DFT results

Calculations on SiHF$_3$(ads) → SiF$_3$(ads) + H(ads) on CoSi(100) with mixed Co/Si termination with rev-vdW-DF2 (remark: this method missed its lab check) yield an energy barrier for the surface reaction from the adsorbed initial state of 0.18 eV and a TS energy vs. gas-phase reactant of -0.99 eV.